Compound  Case  Method  Remark  Quadrupole coupling C_Q of ¹¹⁵In [MHz]
amorphous-phase InGaZnO4  In atom (bonded to 6 O; 2.76 Å from the defect) at interstitial H (charge -1; as a hydroxyl; nearest metals In at 2.5 Å, Ga at 2.6 Å, Ga at 2.7 Å, In at 2.8 Å and Ga at 2.9 Å)  HSE06 on r²SCAN geometries  such values missed their lab check, which had only other elements; a learned potential made the glass; metals trap two of the electrons, and in HSE06 such forms are almost never as stable as charge +1  -84